Task: estimate the MACE-MPA-0 (machine-learned potential) result for the (010) surface of SnHgS2 in P-1 (10.4 Å film).
Answer: E_surf 0.24 J m-2

Q: What does DFT-PBEsol give for a cubic ZnRhFeTa(110) slab in F-43m (8.5 Å film)?
A: The E_surf is 2.55 J m-2.

Task: estimate the DFT-PBEsol result for the (100) surface of AgAl3 in P4/nmm (5.7 Å film).
Answer: E_surf 0.92 J m-2

Q: What does DFT-r2SCAN give for an orthorhombic Pt2YCa(110) slab in Amm2 (10.0 Å film)?
A: The E_surf is 0.97 J m-2.